formula	system	theory	remark	quadrupole coupling C_Q of ¹¹⁵In [MHz]
amorphous InGaZnO4 (cooled at 270 K/ps)	In atom (bonded to 5 O at 2.04 to 2.39 Å), defect-free, quenched sample 2	LAK on r2SCAN geometries	such values missed their lab check, which had only other elements; a learned potential made the glass	185